DFT results

Within PBEsol, a neutral O vacancy (next to 2 Ru) in VRuMo2O10 (P4) (28-atom cell) is found to have an avg. 1NN radial relaxation around the defect (+ outward, − inward) of 0.044 Å and a maximum change in position of a host atom of 0.105 Å.
Within HSE06, a neutral O vacancy (V$_\text{O}$) (next to 3 Ga and 1 Sc) in Ga$_{2}$GeO$_{8}$Sc$_{2}$ (C2/m) (26-atom cell) is found to have an avg. 1NN radial relaxation around the defect (+ outward, − inward) of -0.068 Å and a maximum change in position of a host atom of 0.821 Å.
A neutral Ta vacancy (V$_\text{Ta}$) in RuTa$_{3}$ (Pm-3n) (32-atom cell) was studied in r2SCAN, where its avg. 1NN radial relaxation around the defect (+ outward, − inward) equals -0.032 Å and its maximum change in position of a host atom equals 0.291 Å.
Within r2SCAN, a neutral Ru vacancy (V$_\text{Ru}$) in Pd$_{2}$Rh$_{5}$Ru (I4/mmm) (32-atom cell) is found to have an avg. 1NN radial relaxation around the defect (+ outward, − inward) of -0.031 Å and a maximum change in position of a host atom of 0.058 Å.